DFT results

Crystal, Symmetry, Case, Theory, Result
Ru, P63/mmc, "defect pair of aluminum and off-center fluorine, each replacing one ruthenium atom,, 96-site supercell, 3.46 Å apart, on lattice sites 3.79 Å apart, sharing 2 host neighbours, F beside 3 Ru", r2SCAN meta-GGA, change in the relaxation volume on pairing -0.2 Å³; largest displacement of a host atom 0.07 Å; Bader charge of Al 1.99 e; shortest Al-Ru distance 2.65 Å; displacement of Al off the lattice site 0.01 Å; Bader charge of F -0.68 e
RuAl, Pm-3m, "interstitial C paired with interstitial H, CsCl type structure, 108-site supercell, 3.10 Å apart, sharing 1 host neighbour, C beside 2 Al and 4 Ru, H beside 2 Ru and 2 Al", r2SCAN meta-GGA, change in the relaxation volume on pairing 0.1 Å³; largest displacement of a host atom 0.44 Å; Bader charge of C -1.52 e; shortest C-Al distance 1.93 Å; Bader charge of H -0.51 e; shortest H-Ru distance 1.67 Å
NiSi, Pnma, "substitutional As-As pair on Si sites, MnP type structure, 96-site supercell, 2.80 Å apart, on lattice sites 2.65 Å apart, sharing 2 host neighbours", r2SCAN meta-GGA, change in the relaxation volume on pairing 0.3 Å³; largest displacement of a host atom 0.06 Å; Bader charge of As -0.09 e; shortest As-Ni distance 2.28 Å; displacement of As off the lattice site 0.08 Å
CuAl2, I4/mcm, "interstitial O paired with interstitial S, θ phase structure, 96-site supercell, 4.91 Å apart, sharing no host neighbours, O beside 4 Al, S beside 4 Al", r2SCAN meta-GGA, change in the relaxation volume on pairing 0.9 Å³; largest displacement of a host atom 0.55 Å; shortest O-Al distance 1.87 Å; shortest S-Al distance 2.27 Å